Calculated properties

r²SCAN predicts that a neutral As vacancy in zinc-blende GaAs (F-43m) (32-atom cell) has an avg. 1NN radial relaxation around the defect (+ outward, − inward) of -0.203 angstrom and a largest displacement magnitude among host-lattice atoms of 0.203 angstrom. GGA-PBEsol gives a neutral Y vacancy in LaYB4C4 (P4/m) (40 atoms per supercell) an avg. 1NN radial relaxation around the defect (+ outward, − inward) of 0.023 angstrom and a largest displacement magnitude among host-lattice atoms of 0.068 angstrom. r²SCAN predicts that a neutral Zr vacancy in tetragonal ZrH2 (24 atoms per supercell) (remark: doubtful: the cell, or its vacuum, may be too small for this result) has an avg. 1NN radial relaxation around the defect (+ outward, − inward) of 0.055 angstrom and a largest displacement magnitude among host-lattice atoms of 0.057 angstrom. GGA-PBEsol gives a neutral Si vacancy in FeCo2Si (Fm-3m) (32 atoms per supercell) an avg. 1NN radial relaxation around the defect (+ outward, − inward) of -0.013 angstrom and a largest displacement magnitude among host-lattice atoms of 0.039 angstrom. PBE+D3(BJ) predicts that a neutral Te vacancy (site 2 of 2) in Mo4S3Se3Te2 (Pm) (24 atoms per supercell) has an avg. 1NN radial relaxation around the defect (+ outward, − inward) of -0.070 angstrom and a largest displacement magnitude among host-lattice atoms of 0.129 angstrom. GGA-PBEsol gives a neutral Te vacancy in Cd2TeSe (C222) (biaxially strained by -3.6% in the (110) plane ({100} in cubic notation), cell of 32 atoms) an avg. 1NN radial relaxation around the defect (+ outward, − inward) of -0.633 angstrom and a largest displacement magnitude among host-lattice atoms of 0.634 angstrom. GGA-PBE predicts that a neutral Ge vacancy (site 1 of 6) in Ge6Si (C2/m) (42 atoms per supercell) has an avg. 1NN radial relaxation around the defect (+ outward, − inward) of -0.351 angstrom and a largest displacement magnitude among host-lattice atoms of 0.488 angstrom. PBE+D3(BJ) predicts that a neutral Se vacancy (site 4 of 7) in InGa7Se7S (P3m1) (48 atoms per supercell) has an avg. 1NN radial relaxation around the defect (+ outward, − inward) of -0.367 angstrom and a largest displacement magnitude among host-lattice atoms of 0.369 angstrom. GGA-PBEsol gives a neutral Ga vacancy in wurtzite GaN (P63mc) (36 atoms per supercell) an avg. 1NN radial relaxation around the defect (+ outward, − inward) of 0.180 angstrom and a largest displacement magnitude among host-lattice atoms of 0.218 angstrom. GGA-PBE predicts that a neutral Cd vacancy (site 3 of 6) in Cd6SSe4Te (P3m1) (36 atoms per supercell) has an avg. 1NN radial relaxation around the defect (+ outward, − inward) of -0.172 angstrom and a largest displacement magnitude among host-lattice atoms of 0.296 angstrom. GGA-PBEsol predicts that a neutral Cd vacancy in CdZn3S4 (P3m1) (32-atom cell) has an avg. 1NN radial relaxation around the defect (+ outward, − inward) of -0.210 angstrom and a largest displacement magnitude among host-lattice atoms of 0.250 angstrom. GGA-PBEsol gives a neutral S vacancy in rock-salt CdS (Fm-3m) (32-atom cell) an avg. 1NN radial relaxation around the defect (+ outward, − inward) of 0.075 angstrom and a largest displacement magnitude among host-lattice atoms of 0.075 angstrom. GGA-PBE predicts that a neutral Cd-on-Zn antisite (next to 1 S and 3 Se) in CdZnSSe (P3m1) (32-atom cell) has an avg. 1NN radial relaxation around the defect (+ outward, − inward) of 0.139 angstrom and a largest displacement magnitude among host-lattice atoms of 0.141 angstrom. DFT-LDA predicts that a neutral As-on-Sb antisite defect (site 3 of 5) in Ga3Al3AsSb5 (P1) (24 atoms per supercell) has an avg. 1NN radial relaxation around the defect (+ outward, − inward) of -0.126 angstrom and a largest displacement magnitude among host-lattice atoms of 0.150 angstrom. PBE+D3(BJ) gives a neutral In vacancy in InGaS2 (P-6m2) (32 atoms per supercell) an avg. 1NN radial relaxation around the defect (+ outward, − inward) of -0.780 angstrom and a largest displacement magnitude among host-lattice atoms of 1.344 angstrom. GGA-PBE gives a neutral O vacancy (site 5 of 6) in K3TaNb2O9 (P4mm) (30 atoms per supercell) an avg. 1NN radial relaxation around the defect (+ outward, − inward) of 0.073 angstrom and a largest displacement magnitude among host-lattice atoms of 0.119 angstrom. GGA-PBEsol predicts that a neutral Si vacancy (10-fold site) in CoNiSi4 (R-3m) (24 atoms per supercell) has an avg. 1NN radial relaxation around the defect (+ outward, − inward) of -0.003 angstrom and a largest displacement magnitude among host-lattice atoms of 0.022 angstrom. GGA-PBEsol predicts that a neutral Mg vacancy in MgAl2S4 (Pnma) (28-atom cell) has an avg. 1NN radial relaxation around the defect (+ outward, − inward) of 0.043 angstrom and a largest displacement magnitude among host-lattice atoms of 0.183 angstrom. PBE+D3(BJ) gives a neutral Bi-on-Sb antisite (site 1 of 3) in BiSb3Te6 (Cm) (30-atom cell) an avg. 1NN radial relaxation around the defect (+ outward, − inward) of 0.052 angstrom and a largest displacement magnitude among host-lattice atoms of 0.070 angstrom. GGA-PBE predicts that a neutral Si-on-Sn antisite defect in HfSnSi2O8 (I-4m2) (48 atoms per supercell) has an avg. 1NN radial relaxation around the defect (+ outward, − inward) of -0.076 angstrom and a largest displacement magnitude among host-lattice atoms of 0.318 angstrom. GGA-PBEsol predicts that a neutral P vacancy in pyrite-type PtP2 (Pa-3) (24 atoms per supercell) has an avg. 1NN radial relaxation around the defect (+ outward, − inward) of -0.022 angstrom and a largest displacement magnitude among host-lattice atoms of 0.243 angstrom. GGA-PBEsol predicts that a neutral Ge vacancy (next to 3 Ge and 1 Sn) in SnGe3 (P63mc) (32 atoms per supercell) has an avg. 1NN radial relaxation around the defect (+ outward, − inward) of -0.517 angstrom and a largest displacement magnitude among host-lattice atoms of 2.015 angstrom. GGA-PBE gives a neutral S vacancy in Ta5AuS (F-43m) (28 atoms per supercell) an avg. 1NN radial relaxation around the defect (+ outward, − inward) of -0.094 angstrom and a largest displacement magnitude among host-lattice atoms of 0.123 angstrom. GGA-PBE gives a neutral vacancy in hcp Au (P63/mmc) (36 atoms per supercell) an avg. 1NN radial relaxation around the defect (+ outward, − inward) of -0.053 angstrom and a largest displacement magnitude among host-lattice atoms of 0.063 angstrom.